Computed values

With r²SCAN, we obtain for a Ga atom (bonded to 4 O; 3.98 Å from the defect) at interstitial H (charge -1; as H on metal; nearest metals Zn at 1.7 Å, In at 2.2 Å, In at 2.2 Å, Ga at 2.9 Å and In at 3.3 Å) in amorphous InGaZnO4 of low density (4.75 g/cm³) (remark: not checked against measurements; a learned potential made the glass; usually not the lowest form at this charge; includes a lasting rearrangement of the glass; without the cell's charged background, about 0.2 eV higher per unit of positive charge; with the core hole its sign may differ) a Ga 1s binding energy shift in the initial-state approximation, relative to the Ga mean in the pristine film of 0.39 eV and an initial-state contribution to the Ga 1s binding energy shift, referenced to the same atom with no defect present of 0.00 eV.